Simulation summary

GaSb3Se2Te4 in No. 8 | PBE+D3(BJ) (remark: doubtful: the cells may differ in a second way, such as a distortion that only some of them made, so their differences needn't come from the stated change) | mean distance from the Ga site to its 3 nearest neighbours 2.648 Å
Mg2Ga2O5 in No. 11 | PBE | mean distance from the Ga site to its 3 nearest neighbours 1.867 Å